Within PET-OMat-S (machine-learned potential), Mg<sub>2</sub>Hg<sub>2</sub>S<sub>3</sub>Se (space group R3m, rhombohedral) (remark: without LO-TO splitting) is found to have a highest optical phonon frequency at Γ of 343 1/cm.
Sn<sub>5</sub>Ge<sub>6</sub>C (space group Pm, monoclinic) was studied in PET-OMAD-S (machine-learned potential) (remark: without LO-TO splitting), where its highest optical phonon frequency at Γ equals 563 1/cm.
Within MACE-MPA-0 (machine-learned potential), Ga5In2P4Sb3 (space group R3m) (remark: without LO-TO splitting) is found to have a highest optical phonon frequency at Γ of 339 1/cm.
Within HSE06+D3(BJ), C12H4Br4O2 (space group P21/c) (remark: without LO-TO splitting) is found to have a highest optical phonon frequency at Γ of 3246 1/cm.
Within PET-OMAD-S (machine-learned potential), Cs<sub>2</sub>PtTeO<sub>6</sub> (space group P-3m1, trigonal) (remark: without LO-TO splitting) is found to have a highest optical phonon frequency at Γ of 683 1/cm.
Within PET-OMat-S (machine-learned potential), Rb4ZrTiP4 (space group I222, no. 23) (remark: without LO-TO splitting) is found to have a highest optical phonon frequency at Γ of 369 1/cm.
SnGeTe4 (space group P-42c) was studied in r2SCAN (remark: doubtful: it relaxed to a cell whose proportions differ from the given one's by over 8%; without LO-TO splitting), where its highest optical phonon frequency at Γ equals 247 1/cm.
SnGeS2 (space group R-3m) was studied in PET-OMAD-S (machine-learned potential) (remark: without LO-TO splitting), where its highest optical phonon frequency at Γ equals 234 1/cm.
Within rVV10, C14H14N4O6 (space group P-1) (+3% uniaxial strain along [100]) (remark: without LO-TO splitting) is found to have a highest optical phonon frequency at Γ of 3320 1/cm.
PdFe<sub>2</sub>B (space group Cmcm, orthorhombic) was studied in PET-OMat-S (machine-learned potential) (remark: without LO-TO splitting), where its highest optical phonon frequency at Γ equals 512 1/cm.
Sc4PdNi3 (space group R-3m) was studied in MACE-MPA-0 (machine-learned potential) (remark: without LO-TO splitting), where its highest optical phonon frequency at Γ equals 221 1/cm.
Within SevenNet-l3i5 (machine-learned potential), Y<sub>4</sub>NO<sub>3</sub> (space group Pm-3m, cubic) (remark: without LO-TO splitting) is found to have a highest optical phonon frequency at Γ of 374 1/cm.
MnCoPtAl (space group F-43m) was studied in SevenNet-l3i5 (machine-learned potential) (remark: without LO-TO splitting), where its highest optical phonon frequency at Γ equals 241 1/cm.
Within PET-OMAD-S (machine-learned potential), Ti2MoSiGe5 (space group C2) (remark: without LO-TO splitting) is found to have a highest optical phonon frequency at Γ of 340 1/cm.
Within PET-OMat-S (machine-learned potential), BaBe<sub>2</sub>NiB<sub>2</sub>O<sub>6</sub>F<sub>2</sub> (space group P-3, trigonal) (remark: without LO-TO splitting) is found to have a highest optical phonon frequency at Γ of 1222 1/cm.
RhSbS (space group Pmn2<sub>1</sub>, orthorhombic) was studied in PET-MAD-S 1.6 (machine-learned potential) (remark: without LO-TO splitting), where its highest optical phonon frequency at Γ equals 328 1/cm.